Task: estimate the HSE06@PBE result for InGaAlAs₃ [Cm, monoclinic] (under uniaxial strain of +1% in the [001] direction, other dimensions fixed).
Answer: calculated minimum direct energy gap 1.195 eV

In experiments on Mg2Ni (hexagonal, P6222), the formation enthalpy is -12.4 kcal/mol (298 K).
Task: estimate the PBE result for Mg₂Ni [I4/mcm, tetragonal].
Answer: formation energy -0.18 eV/atom

Q: What does PBE give for ScBiTi₂O₆ [R3, rhombohedral]?
A: The average DOS within approximately ±0.2 eV of the Fermi level is 0.430 states/eV per atom, the degree of spin polarisation around EF is 93.39 % and the highest spin moment of any atom is 0.857 μ_B.

Q: What does PBEsol give for spinel Y₂CdSe₄?
A: The calculated energy band gap is 0.49 eV.

Task: estimate the PBE result for Mg₆ZnO₇ [R-3m, rhombohedral] (ε_[0001] = +0.8%, uniaxial).
Answer: calculated energy band gap 3.27 eV

Q: What does PBE give for Ti₃Pd₃GeSi₂ [P-62m, hexagonal] (-1.2% equibiaxial strain in (0001))?
A: The average volume per atom is 15.2 Å^3/atom.

Task: estimate the PBE result for TiO2 [Fd-3m] (at 4.5 GPa) (remark: doubtful).
Answer: lowest q = 0 optical phonon frequency ν_opt (minus sign if imaginary) -121.3 cm^-1

Task: estimate the PBE result for wurtzite ZnO (ε_[0001] = -2%, uniaxial).
Answer: lowest q = 0 optical phonon frequency ν_opt (minus sign if imaginary) 90.08 cm^-1